intermetallic Pt3Co7 (Amm2) | PBEsol | near-Fermi-level density of states (DOS, window half-width ≈ 0.2 eV) 1.111 states/eV per atom | spin polarisation of the electronic states near the Fermi level -61.33 % | maximum local spin moment 1.709 μB
sodium barium cadmium antimonide (NaBaCdSb) (P4/nmm) | LDA (remark: doubtful) | near-Fermi-level density of states (DOS, window half-width ≈ 0.2 eV) 0.337 states/eV per atom
thallium lithium iridium chloride (TlLiIrCl6) (P312) | rev-vdW-DF2 | near-Fermi-level density of states (DOS, window half-width ≈ 0.2 eV) 0.647 states/eV per atom
intermetallic HfFe6Ir (P4/mmm), in the VFe6Ir lattice | WC | near-Fermi-level density of states (DOS, window half-width ≈ 0.2 eV) 0.811 states/eV per atom | spin polarisation of the electronic states near the Fermi level -3.15 % | maximum local spin moment 2.432 μB | orbital magnetic moment μL of the most magnetic species 0.081 μB
intermetallic VWZn (P3m1) | PBEsol | near-Fermi-level density of states (DOS, window half-width ≈ 0.2 eV) 0.771 states/eV per atom | mean carrier speed at the Fermi energy 2.959 10⁵ m/s
Ti2Cr2C3N (R-3m) | vdW-DF2 | near-Fermi-level density of states (DOS, window half-width ≈ 0.2 eV) 0.555 states/eV per atom
Cu3AuLi6 (C2) | r2SCAN | near-Fermi-level density of states (DOS, window half-width ≈ 0.2 eV) 0.308 states/eV per atom
intermetallic Ag2In5 (C2/m), in the Cu2In5 lattice | OFR2 | near-Fermi-level density of states (DOS, window half-width ≈ 0.2 eV) 0.399 states/eV per atom
inverse Heusler Ti2FeGa (F-43m) | AM05 | near-Fermi-level density of states (DOS, window half-width ≈ 0.2 eV) 1.627 states/eV per atom | mean carrier speed at the Fermi energy 1.545 10⁵ m/s
intermetallic LaPtPdIn (P63mc) | HSE06 | near-Fermi-level density of states (DOS, window half-width ≈ 0.2 eV) 0.380 states/eV per atom
intermetallic Sc5Co4Pd (P4/mmm), (001)-plane biaxial strain: -3% | r2SCAN | near-Fermi-level density of states (DOS, window half-width ≈ 0.2 eV) 0.337 states/eV per atom | mean in-plane stress (negative in compression) -7.239 GPa
trigonal BaSi2 (P-3m1), uniaxially strained by -1.6% along [11-20] | AM05 | near-Fermi-level density of states (DOS, window half-width ≈ 0.2 eV) 0.331 states/eV per atom | mean carrier speed at the Fermi energy 5.738 10⁵ m/s
intermetallic Co5Ga4Al (P4/mmm), uniaxially strained by +1.5% along [110] | r2SCAN+rVV10 (remark: doubtful: the average over energy may be far from the value at the Fermi level itself, and can even change the other way) | near-Fermi-level density of states (DOS, window half-width ≈ 0.2 eV) 0.557 states/eV per atom
Mg2Ti4CN (P-3m1) | PBEsol | near-Fermi-level density of states (DOS, window half-width ≈ 0.2 eV) 0.707 states/eV per atom
iridium aluminum boride (Ir2AlB) (Cmcm), in the Ir2GaB lattice | MS1 | near-Fermi-level density of states (DOS, window half-width ≈ 0.2 eV) 0.256 states/eV per atom
intermetallic Zr7Mo (P4/mmm) | AM05 | near-Fermi-level density of states (DOS, window half-width ≈ 0.2 eV) 1.536 states/eV per atom